Simulation summary

* InGaZnO<sub>4</sub> in the amorphous phase, O atom (bonded to 1 In, 1 Ga and 1 Zn; 3.53 Å from the defect) at an O vacancy holding one H (charge -1; as H on metal; the missing O was bonded to 1 In and 3 Zn; nearest metals In at 1.4 Å, Zn at 2.2 Å, Zn at 2.4 Å, Zn at 3.0 Å and In at 3.2 Å): HSE06 on r2SCAN geometries (remark: such values missed their lab check; a learned potential made the glass; metals trap two of the electrons, and in HSE06 such forms are almost never as stable as charge +1; includes a lasting rearrangement of the glass) nuclear quadrupole coupling constant C_Q of ¹⁷O 4.20 MHz